Calculated properties

| compound | case | theory | remark | result |
|---|---|---|---|---|
| non-crystalline In-Ga oxide of metal composition In:Ga = 1:1 | nearest metal to an H on metal at an O vacancy holding one H (charge -1; with two electrons trapped on metals) | LAK ΔSCF on r2SCAN geometries | not checked against measurements; a learned potential made the glass; without the cell's charged background, about 0.2 eV higher per unit of positive charge; some sites may ionize in a larger cell; some sites aren't minima in HSE06; some sites include a lasting rearrangement of the glass; most sites are probably less stable than at charge +1 | Ga 2p binding energy minus its mean value in the defect-free film (averaged over 18 Ga sites) -0.13 eV; lowest shift in Ga 2p core-electron binding energy (ΔCEBE) among 18 gallium sites, measured from the gallium mean in the defect-free film -0.78 eV; XPS binding-energy shift of Ga 2p from the gallium average in the defect-free film (highest value among 18 sites where the probed atom is Ga) 0.64 eV; site-averaged gallium 2p core-electron binding energy shift (ΔCEBE) for the 14 sites bonded to 3 oxygen and 1 hydrogen atoms, relative to the gallium mean in the defect-free film -0.12 eV; site-averaged gallium 2p core-electron binding energy shift (ΔCEBE) for the 4 sites bonded to 4 oxygen and 1 hydrogen atoms, relative to the gallium mean in the defect-free film -0.17 eV |
| non-crystalline Ga-Zn oxide of metal composition Ga:Zn = 1:2 | Ga atom (neighbours O at 1.82, 1.82 and 1.91 Å; H at 1.58 Å; nearest metal Zn at 2.59 Å; 1.58 Å from the defect) at an O vacancy holding one H (charge -1; as H on metal; the missing O was bonded to 1 Ga and 3 Zn; nearest metals Zn at 1.7 Å, Ga at 1.9 Å, Zn at 1.9 Å, Zn at 2.0 Å and Zn at 3.5 Å) | r2SCAN ΔSCF | not checked against measurements; a learned potential made the glass; it may ionize in a larger cell; metals trap two of the electrons, and in HSE06 such forms are almost never as stable as charge +1; without the cell's charged background, about 0.2 eV higher per unit of positive charge | Ga 2p core-level binding energy shift relative to the Ga average in the defect-free film -0.60 eV |
| gaseous GaMe3(PH3) | name: trimethyl(phosphine)gallium | G0W0@ωB97X-D3(BJ)//ωB97X-D3(BJ) | - | negative of the energy of occupied level 1 relative to vacuum, counted from the highest, degenerate levels grouped 9.2 eV |
| aluminum nitride | H interstitial adjacent to Ga at the Al position, charge 0, spin 1/2, about Cs symmetry, nucleus: Ga with 4 N at 1.94 to 1.95 Å, part of the defect, 2.46 Å from the atom with the most spin | PBEsol on HSE06 geometries | this charge is never the stable one; the isotropic part lacks core polarization | gallium-69 contact hyperfine constant 21.1 MHz; Ga-69 dipolar hyperfine constant A_dip (A∥ = A_iso + 2A_dip) 1.56 MHz |